Computed values

At the HSE level, H_i near the pseudomorphic Si0.5Ge0.5/Si(001) interface (6.8 Å deep in the Si from interface 1, bonds to 2 Si at charge +1 vs. 1 Si at charge -1) (remark: one site in one model; this method missed its lab check) shows a transition level above valence band of Si0.5Ge0.5 (+1/-1) of 0.26 eV, a transition level below conduction band of Si0.5Ge0.5 (+1/-1) of 0.47 eV, a transition level above valence band of Si (+1/-1) of 0.77 eV and a transition level below conduction band of Si (+1/-1) of 0.35 eV.